DFT results

Q: What does HSE06 give for a Si dangling bond (backed by two Si and one O) near the interface of SiO2 on Si(001) under 1.5% biaxial tension (0.7 Å into the Si from interface 2, total charge 0, reaction: Si• + H2 → Si-H + H) (remark: one path at one site in one model; this method missed its lab check)?
A: The reaction energy from separated reactants to separated products is 1.17 eV.

Task: estimate the HSE06 result for a near-interface Si dangling bond with two Si neighbours and one O neighbour in La:HfO2/SiO2/Si(001) (0.5 Å into the Si from interface 1, the upper (001) face of Si against SiO2, total charge 0, reaction: Si• + H2 → Si-H + H) (remark: one path at one site in one model; may include a change elsewhere in the stack; this method missed its lab check).
Answer: reaction energy from separated reactants to separated products 0.89 eV